First-principles data

Within revPBE, a (11-20)-oriented Al2NP surface [P3m1] (3.5 Å film) is found to have an ionization potential of 5.63 eV. Within r2SCAN meta-GGA, a (110)-oriented zinc-blende SiC surface (14.0 Å film, hydrogen-capped) is found to have an ionization potential of 5.26 eV.